DFT results

Formula  Space group  System  Method  Result
A15 Nb$_3$Pb  -  -  PBEsol  maximum zone-centre phonon frequency ω$_{max}$ of the modelled cell 188.1 cm-1
ordered W$_{0.5}$Mo$_{0.5}$O$_3$  Pm, no. 6  -  GLLB-SC  calculated electronic band gap 2.85 eV
HfMoN2  P-6m2  (11-20) surface, 5.9 Å film  PBEsol  WF 3.98 eV
LaYO3  P3m1  (11-20) surface, 3.8 Å film  PET-OMat-S (machine-learned potential)  surface energy per unit area 0.89 J/m²